{"formula": "BN₃Zr₄", "sg": "Pm-3m, no. 221", "case": "pressure: 4 GPa", "xc": "HSE", "electronic DOS in a window of about ±0.2 eV centered on the Fermi energy [states/eV per atom]": 0.269}
{"formula": "Ba₂Cu₂F₂PSb", "sg": "P4mm, no. 99", "xc": "GGA-PBEsol", "calculated band gap Eg [eV]": 0.00}
{"formula": "CaCd₂S₃", "sg": "C2/m, no. 12", "case": "lattice fixed to that of CaMg₂S₃", "xc": "WC", "calculated Eg (direct) [eV]": 1.773}
{"formula": "GdZn₅", "sg": "P6/mmm, no. 191", "xc": "GGA-PBEsol", "ΔEf [eV atom⁻¹]": -0.31}
{"formula": "stannite-type CuInMn₂Se₄", "case": "uniaxially strained by +0.5% along [110]", "xc": "MACE-MPA-0 (machine-learned potential)", "V/N [Å³/atom]": 25.7}
{"formula": "Cu₂GaInSe₄", "sg": "I-4, no. 82", "xc": "SOGGA", "G_VRH [GPa]": 10.70, "VRH Young's modulus [GPa]": 28.18, "C11 [GPa]": 45.45, "C12 [GPa]": 37.44, "C13 [GPa]": 12.00}
{"formula": "B19 IrW", "xc": "GGA-PBEsol", "polycrystalline transverse sound velocity [km/s]": 3.112, "θD from the mean sound velocity [K]": 420.3}
{"formula": "BCNi₂", "sg": "P-1, no. 2", "xc": "PET-OMat-S (machine-learned potential)", "energy relative to the ordered Amm2 structure [meV atom⁻¹]": -24.23}
{"formula": "akimotoite (MgO₃Si)", "observed": "MgO3Si (enstatite, Pbca): band gap 8.8 eV (300 K, normal-incidence specular reflectance)", "xc": "HSE", "calculated band gap Eg [eV]": 8.19}
{"formula": "Ca3AsClBr2", "sg": "P4/mmm", "xc": "GGA-PBEsol", "G_VRH [GPa]": 25.20, "VRH Young's modulus [GPa]": 62.15, "C11 [GPa]": 94.21, "C12 [GPa]": 13.01, "C13 [GPa]": 11.35}
{"formula": "As₂CsMg₄Sb", "sg": "P4/mmm, no. 123", "xc": "MACE-MPA-0+D3(BJ) (machine-learned potential)", "G_VRH [GPa]": 16.35, "VRH Young's modulus [GPa]": 40.87, "C11 [GPa]": 62.78, "C12 [GPa]": 19.51, "C13 [GPa]": 13.31, "C33 [GPa]": 37.07}
{"formula": "CaFeSn2", "sg": "Cmcm", "xc": "LDA", "magnetization M [Bohr magnetons per atom]": 0.00}
{"formula": "Pd₆SbTe₂", "sg": "I4mm, no. 107", "case": "pressure: 2.5 GPa", "xc": "GGA-PBEsol", "electronic DOS in a window of about ±0.2 eV centered on the Fermi energy [states/eV per atom]": 0.591}
{"formula": "CoNiSn", "sg": "P-62m", "xc": "r²SCAN", "electronic DOS in a window of about ±0.2 eV centered on the Fermi energy [states/eV per atom]": 0.956}
{"formula": "Ca₂GaNi₃", "sg": "R-3m, no. 166", "xc": "BEEF-vdW", "electronic DOS in a window of about ±0.2 eV centered on the Fermi energy [states/eV per atom]": 0.541}
{"formula": "Zr4TiNbN6", "sg": "Amm2", "xc": "GGA-PBEsol", "ΔEf [eV atom⁻¹]": -1.78}
{"formula": "Mg2La2Sb2C", "sg": "I4/mmm", "xc": "r2SCAN+D3(BJ)-ATM", "ΔEf [eV atom⁻¹]": -0.85}
{"formula": "Hg₂MnN₄P", "sg": "Fmm2, no. 42", "xc": "r²SCAN", "magnetization M [Bohr magnetons per atom]": 0.00}
{"formula": "BCSc₆Si₂", "sg": "C2/m, no. 12", "xc": "PET-OMat-S (machine-learned potential)", "V/N [Å³/atom]": 17.9}
{"formula": "IrNi", "sg": "I4₁/amd, no. 141", "xc": "GGA-PBEsol", "V/N [Å³/atom]": 12.2}
{"formula": "CoNi₄Pt₃", "sg": "Imm2, no. 44", "case": "-1% (100) biaxial strain", "xc": "PET-OMat-S (machine-learned potential)", "strain energy per atom [meV atom⁻¹]": 2.059, "average in-plane stress (tensile positive) [GPa]": -2.658}
{"formula": "Co₃NiPtRu₅", "sg": "P4mm, no. 99", "xc": "GGA-PBEsol", "remark": "doubtful", "magnetization M [Bohr magnetons per atom]": 0.26}
{"formula": "AgCu₄Ga₂LiS₈", "sg": "Amm2, no. 38", "case": "-2% (010) biaxial strain", "xc": "PET-OMAD-S (machine-learned potential)", "V/N [Å³/atom]": 18.1}
{"formula": "SiN2", "sg": "Pa-3", "case": "-1.2% biaxial strain in the (001) plane", "xc": "mBJ", "remark": "doubtful", "directionally averaged hole effective mass (harmonic mean) [mₑ]": 0.722}